DFT results

TlAlO2 (space group Fd-3m) / DFT-r2SCAN / energy of formation -2.27 eV per atom
ThPt2 (space group I4/mmm) / DFT-r2SCAN / energy of formation -1.33 eV per atom